SiCl* adlayer on Ni–Si-terminated NiSi(010) (cell axes b < a < c), slab cell with a surface area of 1.16 nm² by rev-vdW-DF2 (remark: not checked against measurements; the surface itself rearranges) => average formation energy ΔE_form per adsorbed species at 10.4 adsorbates/nm², with gaseous SiH4, HCl and H2 as references -1.33 eV